Computed values

clean W(110) surface, reaction Hf(OtBu)4 → C16H35HfO4* + H* (by C-H scission; Hf(OtBu)4 = tetrakis(tert-butoxo)hafnium) at a full inhibitor layer of acetic acid (bound by AcOH → C2H3O2* + ½ H2; 7.4 per nm²), less one molecule per cell,, in-plane cell area 1.48 nm² by r²SCAN+rVV10 -> Bader charge of the reacting W atom at the transition state 0.35 e, Bader charge of the reacting C atom at the transition state -0.23 e, Bader charge of the reacting H atom at the transition state -0.26 e
B replacing Si at the (101) twin boundary in C54-phase TiSi₂, replacing Si at 1.1 Å from the GB plane, one solute per 0.80 nm² of boundary, axes chosen so that a < b < c by DFT-r2SCAN (remark: not checked against measurements; the solute relaxes over 1 Å off that site) -> segregation energy from a substitutional site in bulk TiSi2 (negative if bound) -0.27 eV
a-InGaZnO₄ (cooling rate 3 K/ps), O atom (bonded to 1 In, 1 Ga and 1 Zn; to 2 Ga and 1 Zn without the defect; 1.90 Å from the defect) at an O vacancy (charge +2; the missing O was bonded to 1 In, 1 Ga and 2 Zn; nearest metals Zn at 2.1 Å, In at 2.2 Å, Zn at 2.3 Å, Ga at 2.6 Å and Ga at 3.6 Å) by DFT-r2SCAN (remark: not checked against measurements; a learned potential made the glass; includes a lasting rearrangement of the glass; without the cell's charged background, about 0.2 eV higher per unit of positive charge; with the core hole its sign may differ) -> initial-state O 1s binding-energy shift (relative to its element's mean in the defect-free film) 0.49 eV, initial-state O 1s binding-energy shift (relative to the same atom without the defect) 0.35 eV
thermal ALD of NbSi2 on Si-terminated NbSi2(10-12) from NbCp(CO)4, then SiH3Cl, doses: 10 Pa for 2 s then 100 Pa for 10 s, with 5 s purges by a mean-field microkinetic model on optB88-vdW//rev-vdW-DF2 (worse than guessing on published processes) (remark: this model missed its lab check; the model has no sink for the precursor's carbon, so any that stays limits growth; saturation is unsure, as dense layers rebuild the surface; no growth of NbSi2, with solid SiC favoured; that may be false, as this functional puts deposition too far uphill) -> net Nb growth per cycle (400 °C) 0.00 atoms/nm², net Si growth per cycle (400 °C) 0.00 atoms/nm²
CoCp(CO)2 adsorbed on bare Si(100), with buckled dimers (p(2×2)), coverage 0.85 per nm², intact by HSE06-D3//r²SCAN+rVV10 (remark: the same calculation in r2SCAN+rVV10 missed its lab check; partly dissociated, with a bond stretched by over 18%) -> adsorption energy (negative if bound) -2.11 eV
gaseous Ga(vinyl), name: vinylgallium by r²SCAN-D4//ωB97X-D3(BJ) (remark: not checked against measurements; more diffuse functions might bind the anion more; the ion is at best metastable) -> adiabatic electron affinity 0.28 eV, anion vertical detachment energy 0.30 eV
the reaction MoO2Cl2* + BH2* → MoO2Cl* + BH2Cl* on Mo(321) by RPBE//rev-vdW-DF2 (remark: only an estimate, as no saddle converged; further bonds break past the saddle) -> activation barrier from the separately adsorbed reactants 1.56 eV
Mn at the coherent twin boundary of a Σ3 (111)[11̄0] symmetric tilt bicrystal of fcc Rh, Rh-site substitution, solute areal density 5.33 nm⁻² by r²SCAN + Landauer transport (remark: this method missed its lab check on pure metals' clean boundaries; what a magnetic solute adds depends strongly on the functional; may not be converged) -> specific resistance of one spin channel alone (spin up) 0.562 fΩ m², specific resistance of one spin channel alone (spin down) 0.772 fΩ m²
product complex for the gas-phase ligand-exchange reaction RhCl(CO)₂ + Si₂H₆ → RhH(CO)₂ + SiH₃SiH₂Cl, singlet state by ωB97M-V//ωB97X-D3(BJ) (remark: not checked against measurements) -> enthalpy at 298 K relative to the separated reactants -160.6 kJ/mol
substrate-free 1L 1T-SnS₂ containing an intralayer Ni interstitial by DFT-HSE06 (remark: the same atoms are lower as another defect; a hybrid suits the metal reservoir poorly; not checked against measurements) -> formation energy when neutral (from fcc Ni) 1.18 eV
monoclinic hafnium dioxide, tungsten substitutional on hafnium (WHf), defect charge +2, conc. 1E20 cm-3, w/o free-carrier scattering, directional avg. by HSE06 (partly with r²SCAN force constants) + T-matrix and Boltzmann transport (remark: the same calculation in r2SCAN missed its lab check on dopants that give free carriers; the defect's scattering is probably a little low; the change in the bonds probably reaches beyond the atoms calculated; the host's anharmonic force constants fit less well than usual) -> lattice thermal conductivity at 200 K 18.7 W/(m K), lattice thermal conductivity at 400 K 8.95 W/(m K), lattice thermal conductivity at 600 K 6.10 W/(m K)
the reaction cyclo[C(CH3)(SiH2)CHCHCHCH]* → cyclo[C(CH3)(SiH)CHCHCHCH]* + H* on Si-terminated PtSi(011) (axes b < a < c) by RPBE//rev-vdW-DF2 (remark: not checked against measurements) -> reaction energy (each species adsorbed separately) -0.19 eV
Σ3 (771)/(113) [11̄0] asymmetric tilt grain boundary in silver, fcc phase by DFT-r2SCAN (remark: this method missed its lab check) -> grain boundary energy 0.242 J/m², excess volume per area 0.14 Å
amorphous indium gallium zinc oxide with an atomic ratio of In:Ga:Zn = 1:3:2, O atom (bonded to 2 Ga and 1 Zn; 3.87 Å from the defect) at interstitial H (charge +1; as a hydroxyl; nearest metals Zn at 2.2 Å, Zn at 2.4 Å, Ga at 2.4 Å, Zn at 2.5 Å and Zn at 2.5 Å) by HSE06 on r²SCAN geometries (remark: such values missed their lab check; a learned potential made the glass) -> quadrupole coupling C_Q of ¹⁷O 4.18 MHz
C₂H₂ adsorbed on the Pt (111) facet by rev-vdW-DF2 (remark: this method missed its lab check on binding energies) -> harmonic free energy of adsorption at 10 Pa (200 °C) -1.42 eV, harmonic free energy of adsorption at 10 Pa (300 °C) -1.16 eV, harmonic free energy of adsorption at 10 Pa (400 °C) -0.90 eV
Pca2₁ Hf₀.₅Zr₀.₅O₂ with 9.38% Mn on cation sites, compensated by vacancies on 4.69% of O sites, zero stress, single Zr₁₅Hf₁₄Mn₃O₆₁ SQS, single domain, axis 1 ∥ long axis, axis 3 ∥ P (fluorite reference) by DFT-PBEsol (remark: not checked against measurements) -> elastic constant C11 313 GPa, elastic constant C22 342 GPa, elastic constant C33 341 GPa, elastic constant C23 119 GPa, elastic constant C13 109 GPa, elastic constant C12 133 GPa
layered hexagonal Al₀.₆₇Sc₀.₃₃N doped with 16.7 cat% Ga, held flat, fully relaxed Al₂₄Sc₁₆Ga₈N₄₈ supercell, one special quasi-random structure by DFT-r2SCAN (remark: not checked against measurements) -> energy relative to the wurtzite phase 131.3 meV per formula unit
the aqueous equilibrium [Zn(C2H3N3)(H2O)5]²⁺ + C2H3N3 ⇌ [Zn(C2H3N3)2(H2O)4]²⁺ + H2O, ligand, in any protonation state: 1,2,4-triazole by ωB97M-V/SMD//B3LYP-D4 with 12 explicit outer waters (remark: this method missed its lab check; the method's mean absolute error on like measurements is 1.8 log units) -> log10 of the binding constant at 25 °C -0.1, standard Gibbs energy of reaction at 25 °C 0.4 kJ/mol
gaseous Al(C2H5)2(MeCp), 10 Pa in a N₂ background of 100 Pa by unimolecular rate theory on r²SCAN-D4//PBE0-D3(BJ) (remark: the same calculation in ωB97M-V missed its lab check on main-group rates) -> log10 of the total one-step unimolecular decomposition rate in s⁻¹ (100 °C) -7.3, log10 of the total one-step unimolecular decomposition rate in s⁻¹ (200 °C) -3.0, log10 of the total one-step unimolecular decomposition rate in s⁻¹ (300 °C) -0.2, log10 of the total one-step unimolecular decomposition rate in s⁻¹ (400 °C) 1.8, temperature at which the total one-step unimolecular decomposition rate reaches 0.01 s⁻¹ 230 °C
OH-terminated amorphous SiO₂ (4.1 OH nm⁻²), reaction [C2H3O2]* + Hf(NMe2)4 → NMe2* + [C2H3O2]Hf(NMe2)3 (Hf(NMe2)4 = tetrakis(dimethylamido)hafnium) at a full inhibitor layer of acetic acid (bound by AcOH + OH* → C2H3O2* + H2O; 3.4 per nm²), lateral cell area 1.45 nm², under 10 Pa of gas by transition-state theory on optB88-vdW//r²SCAN+rVV10 (remark: not checked against measurements; one patch of a glass that a learned potential made; the slab has a lower form; with estimated vibrations) -> Arrhenius activation energy of desorption of the gaseous product (250 °C) 1.20 eV, log10 of the rate constant of desorption of the gaseous product in s⁻¹ (250 °C) 9.5
isolated system of one neutral cadmium atom and one neutral antimony atom, zero of energy at infinitely separated atoms, lowest electronic state obtained by scalar-relativistic Hartree-Fock (remark: not checked against measurements) -> interaction energy (0.35 Å apart) 9174.0 eV, interaction energy (0.4 Å apart) 6371.1 eV, interaction energy (0.45 Å apart) 4631.6 eV, interaction energy (0.5 Å apart) 3456.6 eV, interaction energy (0.6 Å apart) 1974.3 eV, interaction energy (0.7 Å apart) 1145.9 eV
F_i at the (011) twin boundary in NiSi (MnP structure), 1.51 at/nm² of solute by RPBE (remark: not checked against measurements) -> segregation energy from the same sort of site in bulk NiSi (negative if bound) (most stable site) -0.47 eV
Ca₂Pd₂In in No. 15, relaxed using the r2SCAN functional, b the shortest axis and a the longest by HSE06 + Boltzmann transport with a constant mean free path (remark: the same calculation in r2SCAN missed its lab check; the mean Hall coefficient's sign depends on the scattering that is assumed) -> ordinary weak-field Hall coefficient at 295 K (negative if electron-like) (averaged over directions) 0.621 ×10⁻¹⁰ m³/C
gaseous ZrF3(OH), name: trifluoro(hydroxo)zirconium by binary-encounter-Bethe (BEB) theory on Hartree-Fock orbitals with an ωB97M-V threshold (remark: not checked against measurements; Hartree-Fock's electronic state may differ from DFT's) -> electron-impact ionization rate coefficient (Maxwellian electrons, kT = 2 eV) 3.1e-17 m³/s, electron-impact ionization rate coefficient (Maxwellian electrons, kT = 3 eV) 4.3e-16 m³/s, electron-impact ionization rate coefficient (Maxwellian electrons, kT = 5 eV) 4.4e-15 m³/s, electron-impact ionization rate coefficient (Maxwellian electrons, kT = 10 eV) 3.3e-14 m³/s
the reaction Co(iPr-amd)2* → Co(CH3CH(CH3)NC(CH2)NCH(CH3)CH3)(iPr-amd)* + H* on Si-terminated CoSi2(111) precovered with 5.4 Cl per nm², 1.49 nm² cell, iPr-amd: N,N'-diisopropylacetamidinate by rev-vdW-DF2 (remark: this method missed its lab check on clean surfaces' barriers; the clean surface was searched harder than the layer; it binds differently on the clean surface) -> energy of the transition state less that on the clean surface, both relative to the gas 1.10 eV
gas-phase reaction ZrMe4 + NH3 → ZrMe3(NH2) + CH4 by CCSD(T)//PBE0-D3(BJ) (remark: not checked against measurements; the barrier from the reactants' complex may be much higher) -> activation enthalpy at 298 K (one step, from separated reactants) 29.7 kJ/mol
YCu4Al8 in I4/mmm, r2SCAN structure by HSE06 + Boltzmann transport with a constant relaxation time (remark: the same calculation in r2SCAN missed its lab check on Hall coefficients for a constant mean free path; a component's sign depends on the scattering that is assumed) -> ordinary weak-field Hall coefficient at 295 K (negative if electron-like) (field along a) 5.52 ×10⁻¹⁰ m³/C, ordinary weak-field Hall coefficient at 295 K (negative if electron-like) (field along c) 0.806 ×10⁻¹⁰ m³/C, ordinary weak-field Hall coefficient at 295 K (negative if electron-like) (averaged over directions) 3.95 ×10⁻¹⁰ m³/C
SiO adsorbed on the Ir (211) facet by detailed balance with unit sticking on optB88-vdW//rev-vdW-DF2 (remark: the same calculation in rev-vdW-DF2 missed its lab check on binding energies) -> log10 of the desorption rate constant in s⁻¹ (200 °C) -22.7, log10 of the desorption rate constant in s⁻¹ (300 °C) -15.8, log10 of the desorption rate constant in s⁻¹ (400 °C) -11.0
an extra Y atom in amorphous Ru50Ta50, relaxed from the largest voids, mean over sites by DFT-r2SCAN (remark: this method missed its lab check; a learned potential made the glass; single hops understate the barrier to diffusion) -> barrier of the easiest single hop 2.01 eV
superlattice intrinsic stacking fault on (1 1 1) with displacement vector 1/3[-1 -1 2] in L12 Al3Lu by LAK + Landauer transport (remark: the same calculation in r2SCAN missed its lab check on pure metals' clean boundaries) -> specific resistance 0.574 fΩ m², mean electron reflection probability 23.7 %, Landauer conductance per area 0.4129 ×10¹⁵ S/m²
isolated system of one neutral phosphorus atom and one neutral calcium atom, lowest-energy electronic state found by scalar-relativistic r²SCAN -> highest occupied orbital energy (1 Å apart) -1.98 eV, highest occupied orbital energy (1.1 Å apart) -2.83 eV, highest occupied orbital energy (1.2 Å apart) -2.91 eV, highest occupied orbital energy (1.3 Å apart) -2.99 eV, highest occupied orbital energy (1.4 Å apart) -3.11 eV, highest occupied orbital energy (1.5 Å apart) -3.06 eV
Hf vacancy on Al-terminated D022 Al3Hf(112), surface atoms displaced to the lowest-energy structure found in the as-cut cell by DFT-PBEsol (remark: the same calculation in r2SCAN missed its lab check on pure metals' adatoms; may not be converged with the cell's size) -> migration barrier (along [11-1]) 4.65 eV